alpha-germanium telluride, -0.8% biaxial strain in the (10-10) plane
functional: DFT-PBEsol
total energy per atom referenced to zero strain: 0.993 meV per atom
average in-plane stress (σxx + σyy)/2 (tensile > 0): -0.704 GPa

spinel cadmium indate (No. 227), -2.4% biaxial strain in the (111) plane
functional: DFT-PBEsol
total energy per atom referenced to zero strain: 11.90 meV per atom
average in-plane stress (σxx + σyy)/2 (tensile > 0): -5.833 GPa